[rev-vdW-DF2] the reaction TaCl* → Ta* + Cl* on Si-terminated TaSi2(10-12) precovered with 5.2 Cl per nm², 1.53 nm² cell (remark: the barrier may be too high, as the path starts above the reactants' lowest state; the saddle has no imaginary mode on a rigid slab; the surface itself rearranges; the layer rearranges into a higher form than its reference, and a lower one may exist; the barrier may be too low, as DFT didn't follow the whole path): d(Ta–Cl) at the transition state for the bond being cleaved = 4.05 Å, net adsorbate charge at the transition state from Bader analysis = 0.04 e, ZPE correction to the forward barrier = -0.01 eV
[rev-vdW-DF2] TaCl5* dissociation into TaCl4* and Cl* on Al-terminated Al3Ta(110) with 17.9 preadsorbed Ta atoms per nm², slab cell with a surface area of 1.4 nm² (remark: further bonds break past the saddle): d(Ta–Cl) at the transition state for the bond being cleaved = 2.84 Å, absolute value of the transition-state imaginary frequency, frozen slab = 77 cm-1, net adsorbate charge at the transition state from Bader analysis = -1.96 e, ZPE correction to the forward barrier = -0.01 eV